Task: estimate the r2SCAN ΔSCF on r2SCAN+rVV10 geometries result for a surface W atom (bonded to 10 W, and to C and Ru of the adsorbate; 0.1 Å above the adsorbate-free surface's top heavy atom) beside intact adsorbed RuCp2 on bare W(110) slab (adsorption density 0.88 nm⁻²) (remark: its lab check passed, but had no case like this; partly dissociated, with a bond stretched by over 18%).
Answer: E$_{B}$(W 4f7/2) (E$_{F}$ = 0, calibrated to one experimental line) 31.32 eV, ΔBE(W 4f7/2) vs. the substrate peak -0.07 eV, initial-state component of the W 4f7/2 binding energy shift with respect to the substrate line 0.10 eV and final-state contribution to the W 4f7/2 core-level shift relative to the substrate peak -0.17 eV